Rb2UWSb2O12 [C2/m], element: Rb
functional: r²SCAN, harmonic
square root of the one-axis MSD of rubidium atoms at 298 K calculated with the r²SCAN functional: 0.278 Å